revTPSS gives rhombohedral BaPbMgN6Ge6O6 [No. 146] (remark: doubtful: it includes the strain energy of another functional's geometry) an energy relative to the composition-weighted average of Ba2MgN6Ge6O6 and Pb2MgN6Ge6O6 in their R-3 forms of 3.172 meV/atom.